CuSiP2 (space group P-4m2) by hybrid DFT (HSE06) → electronic DOS in a window of about ±0.2 eV centered on the Fermi energy 0.277 states/eV per atom, Fermi-surface average of v$_F$ 5.821 10⁵ m/s
MoMn$_2$Si (space group Fm-3m) by DFT (PBEsol) (remark: without LO-TO splitting) → maximum zone-center phonon frequency (no LO-TO splitting) 339 1/cm